{"formula": "Al4Rh3", "sg": "R-3", "xc": "a learned potential, on a structure that the potential relaxed and DFT didn't", "volume by a learned potential, on a structure that it relaxed and DFT didn't [Å³ per atom]": 13.37, "formation energy by a learned potential, on a structure that it relaxed and DFT didn't [eV per atom]": -0.935, "energy above rivals by a learned potential, on a structure that it relaxed and DFT didn't [meV per atom]": 80}
{"formula": "CuSmBaS3", "sg": "Cmcm", "xc": "PBE", "density [g/cm³]": 5.13}
{"formula": "RbAu (rubidium auride)", "sg": "Fm-3m", "experiment": "RbAu (CsCl type, Pm-3m): density 6.78 g/cm³", "xc": "HSEsol", "theoretical least direct gap [eV]": 2.59, "density [g/cm³]": 5.58, "energy above competing phases [meV/atom]": 126}
{"formula": "Al3Ru2NiU3", "sg": "P-62m", "xc": "r²SCAN", "density [g/cm³]": 10.75, "energy above competing phases [meV/atom]": 49, "cohesive energy [eV/atom]": 5.41, "states at Fermi level [per eV per atom]": 0.41}
{"formula": "InTl4Te3", "sg": "I4/mcm", "xc": "r2SCAN+rVV10", "density [g/cm³]": 8.74, "energy above competing phases [meV/atom]": 16, "cohesive energy [eV/atom]": 2.80, "states at Fermi level [per eV per atom]": 0.18}
{"formula": "FeCr3Hf2", "sg": "R-3m", "case": "spin-restricted", "xc": "PBE", "shear modulus [GPa]": 65, "Young's modulus [GPa]": 177}
{"formula": "Bi2PdK2", "sg": "Cmcm", "xc": "r²SCAN", "formation energy [eV/atom]": -0.47}
{"formula": "KBaBiCl6", "sg": "Pc", "xc": "HSE06", "theoretical least direct gap [eV]": 4.76}